Relaxed structures from a DFT study of the gas-phase protolysis WH3(O)F + H2 → WH4(O) + HF

They can include metastable forms and fragments. Learned potentials proposed many of the starting structures.

The products' complex (1 F, 5 H, 1 O and 1 W atoms, singlet), relaxed in ωB97X-D3(BJ):
8
pbc="F F F"
W -0.328 -0.198 0.052
F 0.997 1.693 0.047
H -0.22 -1.826 -0.374
H -0.929 -1.374 1.097
H -0.361 0.333 1.696
O -1.703 0.291 -0.76
H 1.021 -0.446 -1.042
H 1.524 1.528 -0.715
